formula  symmetry  case  functional  remark  result
InAl3P4  P-43m  Sn at the Al position, ordered alloy  DD-RSH-CAM  this method missed its lab check on levels  zero-phonon transition energy for hole capture by the q = 0 defect 2.36 eV; relaxation energy for hole capture in charge state 0 0.21 eV; average phonon energy for hole capture in charge state 0 38 meV; lower limit on the Huang–Rhys factor for hole capture by a center of charge 0 5.4; classical hole capture barrier from the configuration coordinate diagram (initial charge 0) 5.65 eV; vertical emission energy for radiative hole capture by the 0 state 2.16 eV
tungstic oxide  P21/c  Ag interstitial  HSE06  a lower state may be missing; a charge may not be stable; this method missed its lab check on levels  E_ZPL (electron capture, initial charge +2) 2.52 eV; Franck-Condon shift dFC for capture of an electron by a center of charge +2 1.05 eV; average phonon energy ⟨ħω⟩ for electron trapping at a defect of charge +2 57 meV; lower-bound Huang-Rhys factor for capture of an electron by the defect with charge +2 18.3; classical energy barrier to non-radiative electron capture by the defect in charge state +2 0.52 eV; PL peak position for radiative electron capture by the +2 charge state 1.47 eV